Calculated properties

At the HSE06 level, the Cd_{Ga}–v_{Ga} center in GaN (M_tot = 2 μ_B at q = 0, M_tot = 3 μ_B at q = -1, metastable state at q = 0) (remark: the same atoms are lower as another defect; may be a broken-symmetry spin state; the spin is unsure; the carrier changes its orbital on the way; from an extrapolated curve; such barriers missed their lab check, and real ones can be far lower) shows a ΔEb for hole capture, q = -1 (classical, from potential energy curves along the configuration coordinate) of 0.13 eV.
According to LAK on r²SCAN geometries, C-substituted InN (P63mc, In-site dopant fraction 6.25%, dopant concentration 2.0×10²¹ cm⁻³) (neutral dopants repeated periodically, r2SCAN lattice constants of the undoped host, site symmetry m (Cs), SOC neglected) (remark: the same calculation in HSE06 missed its lab check; the host is distorted throughout the cell) has an electron optical mass parallel to c for the rigid-band host at equal carrier concentration of 0.532 m₀ and an optical effective mass perpendicular to the c axis (undoped host, rigid bands, same electron concentration) of 0.569 m₀.
According to HSE06 on r²SCAN geometries, an O atom (bonded to 2 In and 1 Ga; 3.42 Å from the defect) at an O vacancy with one H 3.7 Å away (charge -1; as H on metal; the missing O was bonded to 1 In and 2 Zn; the metals nearest to the vacant site are In at 1.7 Å, Zn at 1.8 Å, Zn at 1.9 Å, Zn at 2.5 Å and Zn at 3.2 Å) in low-density amorphous InGaZnO4 (5.24 g/cm³) (remark: such values missed their lab check; a learned potential made the glass; metals trap two of the electrons, and in HSE06 such forms are almost never as stable as charge +1) has an oxygen-17 quadrupolar coupling C_Q of 5.71 MHz.
At the harmonic transition-state theory on RPBE//rev-vdW-DF2 level, the reaction Rh(hfac)(CO)2* → Rh(hfac)(CO)* + CO* on Rh(211) precovered with 5.6 NH per nm² (1.78 nm² cell, hfac: hexafluoroacetylacetonate) (remark: may be too fast, as any rise to the separated fragments isn't counted; the reactant is unbound in this method, so this means little) shows a decadic logarithm of the forward rate coefficient in s⁻¹ at 200 °C of 13.0, a decadic logarithm of the forward rate coefficient in s⁻¹ at 300 °C of 13.1 and a decadic logarithm of the forward rate coefficient in s⁻¹ at 400 °C of 13.1.
According to r2SCAN, P-4m2 Si3Ge with 7.5×10²⁰ Be atoms/cm³ occupying 6.25% of the Ge positions (chemically ordered alloy, periodic neutral impurities, r2SCAN lattice of the undoped host, spin-orbit coupling neglected) (remark: the same calculation in HSE06 missed its lab check) has an optical effective mass of the valence-band holes of 0.380 m₀ and an unscreened plasma energy ħω_p of 2.34 eV.
According to r²SCAN+rVV10, the etch step CH3F(g) → CH (on 2 Al and 2 Ru) + F (on 1 Al) + 2 H (each on 1 Al and 2 Ru) (CH3F breaking its C-F bond) on (110)-oriented RuAl with a clean surface (1.00 nm² slab cell) (remark: r2SCAN+rVV10's magnetism here may be an artefact) has a change in zero-point energy on adsorption, before reaction of 0.03 eV and a difference in zero-point vibrational energy between the product and the separated reactants of -0.32 eV.
At the DD-PBE0 on HSE06 geometries level, the Ni_{Si} defect in zinc-blende Si0.5Ge0.5 (an ordered alloy, charge -1, spin 1/2, about Cs symmetry, nucleus: Si with 4 Ge at 2.40 to 2.43 Å, 3.71 Å from the atom with the most spin, mean of 2 alike) (remark: not the lowest state that a search found; not HSE06's ground state) shows a net spin within the atom's Voronoi cell of 0.014 electrons.
According to r²SCAN + T-matrix and Boltzmann transport, the Si_{Zn} defect in ZnTe (neutral, off-site Si, vacancy–interstitial-like, defect concentration 1×10²⁰ cm⁻³) (remark: this method missed its lab check) has a mean phonon-defect scattering rate τ⁻¹ at a frequency of 0.5 THz of 0.20 ns⁻¹, a mean phonon-defect scattering rate τ⁻¹ at a frequency of 1 THz of 6.7 ns⁻¹, a mean phonon-defect scattering rate τ⁻¹ at a frequency of 1.5 THz of 54 ns⁻¹ and a mean phonon-defect scattering rate τ⁻¹ at a frequency of 2 THz of 60 ns⁻¹.
According to r²SCAN molecular dynamics, one impact of a neutral 25 eV Ar atom on monoclinic HfO2(-111) after fluorination to a coverage of 18.3 F/nm² (incidence at 30° to the normal, projectile path 1.02 Å from F raised 1.2 Å above the top and 1.97 Å from F raised 1.0 Å above the top, 0 K slab, depths from the highest atom of the host, negative above it) (remark: the total energy wasn't well conserved; one trajectory, not a mean) has an Ek(slab) after 1.2 fs of 0.00 eV, an Ek(slab) after 7.1 fs of 0.00 eV, an Ek(slab) after 13 fs of 0.00 eV, an Ek(slab) after 18.9 fs of 0.03 eV, an Ek(slab) after 25 fs of 1.05 eV and an Ek(slab) after 27.5 fs of 2.76 eV.
According to r2SCAN, an O atom (bonded to 1 In and 3 Zn; 2.89 Å from the defect) at an O vacancy with one H 2.3 Å away (charge -1; as H on metal; the missing O was bonded to 1 In and 3 Zn; the metals nearest to the vacant site are In at 1.9 Å, Zn at 2.0 Å, Zn at 2.2 Å, Zn at 2.2 Å and In at 3.0 Å) in amorphous indium zinc oxide with an atomic In:Zn ratio of 1:1 (remark: not checked against measurements; a learned potential made the glass; it may ionize in a larger cell; metals trap two of the electrons, and in HSE06 such forms are almost never as stable as charge +1; without the cell's charged background, about 0.2 eV higher per unit of positive charge; with the core hole its sign may differ) has an initial-state O 1s core-level binding energy shift relative to the O average in the defect-free film of -0.12 eV and an initial-state oxygen 1s core-electron binding energy minus that of the same atom without the defect of -0.20 eV.
According to DD-PBE0 on HSE06 geometries, the Bi_{Si}–v_{Si} center in Si (net charge +1, S = 1 spin state, roughly Cs-symmetric) (remark: such values missed their lab check; the ground state is unsure; not corrected for spin contamination; values under 150 MHz may be the supercell's) has a ZFS parameter D (spin-spin only) of -411 MHz and a magnitude of the zero-field splitting parameter E (spin-spin contribution only) of 55 MHz.
According to r²SCAN on r²SCAN+rVV10 geometries, a C atom (in C12H14Y; bonded to H, 2 C and Y; one of 8 alike) of the adsorbed product of the step O-H* + Y(MeCp)3 → O-Y(MeCp)2* + MeCpH on α-cristobalite SiO2(101) with 4.9 single silanols per nm² (coverage 0.61 per nm²) (remark: the product may have lower forms) has a C Bader charge (ground state) of -0.20 e, a net Bader charge of the core-ionized carbon atom, core-hole charge included of -1.30 e, a gain in QTAIM electron population of the adsorbate due to the core hole (exaggerates the charge transfer) of 0.08 and an initial-state C 1s CLS range over like atoms (max − min) of 0.16 eV.
According to r²SCAN+rVV10 with HSE06 band edges, the B_{i} defect in 2H-WSe2 (at the chemical-potential limit giving the lowest formation energy, Δμ(B) = -0.1 eV (elemental reference)) (remark: a lower state may be missing; not checked against measurements) has an E_f(q = -2, EF = E_VBM) of 5.62 eV.
At the r²SCAN + Landauer transport level, Sn at the Σ3(111)[1-10] symmetric tilt CTB of fcc Ir (replacing Ir, 1.3 solute atoms per nm²) (remark: this method missed its lab check on pure metals' clean boundaries; may not be converged) shows an impurity-induced excess boundary resistance (resistance × area) of 0.101 fΩ m², a resistance-area product of 0.199 fΩ m², a ⟨R⟩, average electron reflection probability of 27.4 % and a Landauer conductance divided by cross-sectional area of 1.375 ×10¹⁵ S/m².
At the DD-RSH-CAM level, the Pt_{i} defect in ordered Hf0.5Zr0.5O2 (P2_1, monoclinic) (alloy with an ordered atomic arrangement) (remark: a lower state may be missing; spin-orbit coupling matters here, and is left out; less sure for a partly filled d or f shell; the guest may have taken a host atom's site; this method missed its lab check) shows a (0/2-) CTL above the VBM of 4.51 eV, a (0/2-) CTL below the CBM of 2.21 eV, a (2-/4-) CTL above the VBM of 5.73 eV and a (2-/4-) CTL below the CBM of 0.99 eV.
At the HSE06 (relaxed in HSE06) level, H_i in a-In-Si-O (In:Si = 5:1) (mean across samples, EF at CBM, reservoir ½H2) (remark: a learned potential made the glass; the activation energy is too high, to judge by measurements on In-Ga-Zn oxides) shows an E_f + Em (lowest formation energy, long-range migration barrier), q = +1 of 0.07 eV.
According to HSE06, Bi on Si's site in β-Si3N4 (P63/m) (charge 0, spin 1/2, about Cs symmetry, nucleus: Si with 4 N at 1.69 to 1.76 Å, 1.69 Å from the atom with the most spin, mean of 2 alike) (remark: this charge is never the stable one; the isotropic part lacks core polarization) has a ²⁹Si HFC Axx (principal value of smallest magnitude) of 7.17 MHz, a middle principal silicon-29 HFC value by magnitude of 9.67 MHz and a ²⁹Si principal hyperfine coupling constant of largest magnitude of 10.3 MHz.
According to r²SCAN + harmonic transition-state theory, a Ge dangling bond with mixed back-bonding (two Si, one Ge) near SiO2-covered relaxed Si0.25Ge0.75(001) (0.9 Å into the Si0.25Ge0.75 from interface 1, total charge -1, reaction: Ge-H + H in a bond of the channel → bare Ge + H2) (remark: one path at one site in one model; the bonds that change differ from those named; only H's modes are counted; no tunnelling; the same calculation in HSE06 missed its lab check) has a KIE (kH/kD) of the forward reaction at 125 °C of 1.6, a KIE (kH/kD) of the forward reaction at 400 °C of 1.4, a ratio of reverse rate constants for H and D, kr(H)/kr(D), at 125 °C of 1.9 and a ratio of reverse rate constants for H and D, kr(H)/kr(D), at 400 °C of 1.8.
At the rev-vdW-DF2 level, the reaction SiH4* → SiH3* + H* on Co/Si-terminated CoSi(100) precovered with 1.9 (EtCp) per nm² (slab cell with a surface area of 1.56 nm²) (remark: this method missed its lab check on clean surfaces' barriers; the saddle has no imaginary mode on a rigid slab; the saddle is mainly another motion than the bond's breaking; the clean surface's value is doubtful; the clean surface's cell may differ in width) shows a TS energy shift, covered minus clean surface, gas-referenced of -0.13 eV.
According to HISS, the N_{i} defect in monoclinic ZrO2 (spin magnetic moments of 0 and 1 μB in charge states -1 and -2, respectively) (remark: a lower electronic state was found; one charge is never the lowest (negative U); the host also self-traps holes; such values missed their lab check) has a vertical emission energy for recombination of a valence band hole with the defect in charge state -2 of 1.59 eV.
According to rev-vdW-DF2, the Ni_Si defect 3.4 Å beneath the Si/Ti-terminated (210) surface of TiSi (axes b < c < a) (remark: this method missed its lab check on pure metals) has a substitutional defect formation energy E_f (μ_Ni from ferromagnetic bulk Ni, μ_Si from bulk Si) of 0.79 eV and an impurity segregation energy, E(this site) − E(same site type 5.0 Å deep) of -0.07 eV.
At the ωB97M-V//ωB97X-D3(BJ) level, the gas-phase protolysis Pt(CH3)(cod)Cl + HCl → Pt(cod)Cl2 + CH4 (cod: 1,5-cyclooctadiene) (remark: this method missed its lab check on activation energies) shows a H(TS) − H(separated reactants) at 298 K on the singlet (S = 0) surface of 83.6 kJ mol⁻¹.
According to HSE06, the B_{Ga}–v_{Ga} center in GaAs (charge -1, spin 1, about Cs symmetry, nucleus: As with 4 Ga at 2.45 to 2.48 Å, 7.9 Å from the atom with the most spin, mean of 2 alike) (remark: the isotropic part lacks core polarization; in a test radical the isotropic part was over 25% off the all-electron value) has a smallest-magnitude principal value of the ⁷⁵As hyperfine tensor of 0.37 MHz, an intermediate-magnitude principal value of the ⁷⁵As hyperfine tensor of 0.70 MHz and a ⁷⁵As hyperfine principal component Azz (largest in magnitude) of 24.9 MHz.
According to TASK, near-interface oxygen vacancy in a-La2O3/a-SiO2 (a-La2O3 side of interface 1, d = 2.4 Å) (remark: one site in one model; a lower structure may be missing; the same calculation in HSE06 missed its lab check) has a +2/+1 trap level above the valence band edge of amorphous La2O3 of 2.88 eV.
According to r²SCAN + harmonic transition-state theory, I_{i} diffusion in NiAl (Pm-3m, cubic) (resting state: I_Al + kicked-out Al) (remark: not checked against measurements; the lowest interstitial has a host atom off its site, which may take a high barrier to reach; the small cell strains the interstitial, raising its energy; the small cell strains the saddle, raising its energy; one saddle of the network is mostly a move of host atoms, with an assumed prefactor; most of the impurity would be trapped at vacancies, so a measured diffusivity would be lower; reaching this path from the most stable site may cost more) has a log₁₀ D (D in m²/s) at 100 °C of -17.1, a log₁₀ D (D in m²/s) at 400 °C of -13.1, a log₁₀ D (D in m²/s) at 800 °C of -11.3, a diffusion activation energy Q (from the slope of the Arrhenius plot at 400 °C) of 0.65 eV and a log₁₀[D₀/(m² s⁻¹)] at 400 °C of -8.2.
According to optB88-vdW//rev-vdW-DF2, N2O adsorbed on Mo(110) precovered with 10.7 O per nm² (1.12 nm² cell) (remark: the same calculation in rev-vdW-DF2 missed its lab check on clean surfaces; the layer rearranges into a higher form than its reference, and a lower one may exist; an adsorbed state may be short-lived; it may split as it lands; the layer has a lower arrangement that the search missed) has an adsorption energy, with more negative values meaning stronger binding of -1.61 eV.
According to RPBE on r²SCAN geometries, the Bi_{Zr} defect in ZrB2 (P6/mmm, hexagonal) (chemical potentials bounded by the elemental phases or spontaneous vacancy formation, competing compounds not considered) (remark: not checked against measurements; may not be converged with the cell's size) has a solution energy of Bi under Zr-rich conditions, relative to bulk Bi of 7.99 eV and a solution energy of Bi under B-rich conditions, relative to bulk Bi of 5.00 eV.
At the RPBE on r²SCAN geometries level, Hf interstitial in a-TiB2 (initially placed in the largest voids and relaxed, averaged over sites) (remark: the same calculation in r2SCAN missed its lab check; a learned potential made the glass; the glass settled further at some sites; other atoms move most in some hops; single hops understate the barrier to diffusion) shows a smallest single-jump activation barrier of 2.16 eV and a saddle-point solution energy of the lowest-barrier hop vs. bulk Hf of 1.89 eV.
At the r²SCAN+rVV10 level, a bilayer of SnSSe (S-Sn-Se from the bottom) on SnSSe (Se-Sn-S from the bottom) in AcB AcB stacking (stacking listed bottom to top, anions in uppercase) (remark: not checked against measurements) shows a valence band maximum at 0.08 of the way from Γ to M relative to the upper vacuum level of -6.368 eV, a layer-projected weight of the valence band maximum (VBM) on layer 1 from the bottom of 50 %, a layer-projected weight of the valence band maximum (VBM) on layer 2 from the bottom of 50 %, a conduction band minimum at M relative to the top vacuum level of -5.126 eV, a layer 1 character of the conduction-band minimum (bottom layer = 1) of 50 % and a layer 2 character of the conduction-band minimum (bottom layer = 1) of 50 %.
According to HSE06 on r²SCAN+rVV10 geometries, (Mg, W):HfO2, antipolar orthorhombic Pbca, Mg/(all cations) = 6.25%, W/(all cations) = 6.25% (fully relaxed Hf28Mg2W2O64 supercell, one special quasi-random structure) (remark: not checked against measurements) has a relative energy (polar Pca2_1 phase = 0) of -5.0 meV per formula unit.
According to r²SCAN on HSE06 geometries, the C_{O} defect in hexagonal La2O3 (charge 0, spin 1, on the O site with 6 La at a mean 2.73 Å, about C2h symmetry, nucleus: O with 4 La at 2.34 to 2.44 Å, 5.07 Å from the atom with the most spin, mean of 4 alike) (remark: in a test radical the isotropic part was over 25% off the all-electron value) has a ¹⁷O Fermi contact term of -2.13 MHz and an A_dip(¹⁷O) (A∥ = A_iso + 2A_dip) of -0.82 MHz.
At the r²SCAN on PBEsol geometries level, Ag randomly substituted for Al in CuAl2 (I4/mcm, tetragonal) (18% of Al sites, equivalent to 11.9 per 100 total lattice sites) shows a N(EF) of 0.31 states/(eV atom).